Q: What does WC give for Ni3CoMo2Si6 (space group Pm) (remark: doubtful: it includes the strain energy of another functional's geometry)?
A: The energy of mixing from MoNi2Si3 and MoCo2Si3 in the R3m structure is 8.484 meV/atom.

Q: What does SCAN+rVV10 give for NiCoMoSi3 (space group Pm) (remark: doubtful: it includes the strain energy of another functional's geometry)?
A: The energy of mixing from MoNi2Si3 and MoCo2Si3 in the R3m structure is 28.18 meV/atom.